Simulation summary

| Formula | Symmetry | System | Theory | Calculated band gap [eV] |
|---|---|---|---|---|
| InAlPAs | P3m1 | - | GGA-PBEsol | 0.79 |
| BaSrZrMnO6 | F-43m | 120° spiral magnetic order | HISS | 4.30 |
| C2H6Cl5TaTe | Cmc21 | +1.8% shear strain between [010] and [001] | revPBE0 | 3.57 |
| ordered AlAs0.25Sb0.75 | Fmm2 | - | GGA-PBEsol | 0.98 |
| ordered Zr0.25Ti0.75S2 | R-3m | - | DFT-LDA | 0.00 |
| BiSbTe2O7 | C2 | - | r2SCAN meta-GGA | 2.96 |
| Y5S6 | C2/m | - | DFT-LDA | 0.00 |
| Ti2FeIr2PdZnGa | I212121 | -1.2% strain applied along the [100] axis | HSE06 hybrid DFT | 0.00 |
| Mn2SbBi | R-3m | - | PBEsol+DMFT | 0.00 |
| FeCoMn | Pnma | +2% axial strain along [010] at fixed cross-section | HSE06 hybrid DFT | 0.00 |
| AgNCO | P21/m | at 4.5 GPa | vdW-DF3-opt2 | 3.05 |
| La7YO12 | Pm | - | PBE0-1/3 | 5.21 |
| BeZnSeTe | Pmm2 | - | GW (G₀W₀@HSE06) | 2.78 |
| potassium hexachlorotantalate(IV) | Fm-3m | biaxial ε∥ = -1%, (110) plane | DFT-LDA | 0.00 |
| C5H13N3O3 | P-1 | +2% biaxial strain in (001), no Poisson relaxation | r2SCAN0 | 6.78 |
| Mg2PbZnTe4 | Pm | +1.5% axial strain along [100] at fixed cross-section | TPSSh | 1.24 |